Simulation summary

MACE-MPA-0 (machine-learned potential) gives Zr$_2$TiTaSi$_8$ (space group P2) a volume of 15 Å³/atom.
PBEsol gives Cu2BiGaO4 (space group P-3m1) a mean electron effective mass of 0.50 m_e.
LDA predicts that hexagonal CsMgCl3 (space group P63/mmc) (-0.75% uniaxial strain along [0001]) has a hole mass (harmonic mean over directions) of 1.500 m_e, an energy relative to the unstrained cell of 0.288 meV/atom and a uniaxial stress, positive in tension of -0.468 GPa.
PBE predicts that CsO (space group Immm) (at 4 GPa) has a lowest optical phonon at the zone centre (negative if imaginary) of 77.91 cm⁻¹.